crystal & symmetry & case & method & remark & result & expt. \\
\hline
MgGeS2 & R-3m & - & PBEsol & doubtful & average electron effective mass 0.29 mₑ & - \\
Br2GdI & Cmcm & - & PBEsol & - & magnetization M 1.75 μB/atom & - \\
HgNa2S3SeSi & Cm & using the Ag2HgSiS3Se cell parameters & PBEsol & - & calculated bandgap 1.16 eV & - \\
Ga2Al3P2Sb3 & R3m & at 3 GPa & HSE06 & - & cell volume per atom 24.4 Å3/atom & - \\
F6In2MnZn & Fm-3m & under biaxial strain of -2% in the (110) plane & MACE-MPA-0 (machine-learned potential) & - & strain energy 4.317 meV/atom; average in-plane stress (σxx + σyy)/2 (tensile > 0) -2.276 GPa & - \\
CMo2Nb & Cmcm & - & HSE06 & - & calculated bandgap 0.00 eV & - \\
Br6LuRbZn & P312 & - & PBEsol & - & elastic Debye temperature θD 117.6 K & - \\
double perovskite barium magnesium tungstate & Fm-3m & - & PBEsol & - & total (electronic + ionic) dielectric constant 22.2 & static permittivity = 20 (perovskite, ceramic, microwave frequency) \\
AuHS & Aem2 & - & rVV10 & - & a-axis lattice constant 4.824 angstrom; length of lattice vector b 7.295 angstrom; unit-cell edge length c 6.331 angstrom; calculated density 6.857 g/cm3; average nearest-neighbor distance ⟨dNN⟩ 1.695 angstrom; mean nearest-neighbour distance of S 1.369 angstrom & - \\
CuSn2 & Fm-3m & - & HSE06 & doubtful & mean density of states in a window of roughly ±0.2 eV centred on EF 0.441 states/eV per atom; mean Fermi speed 11.78 10⁵ m/s & - \\
AuGaO8Se2 & C2/m & - & MACE-MPA-0 (machine-learned potential) & doubtful: it relaxed to a cell whose proportions differ from the given one's by over 8% & lowest q = 0 optical phonon frequency ν_opt (minus sign if imaginary) -83.30 cm⁻¹ & - \\
Al2Po4Sr & I422 & - & r2SCAN & - & cell volume per atom 36.6 Å3/atom & - \\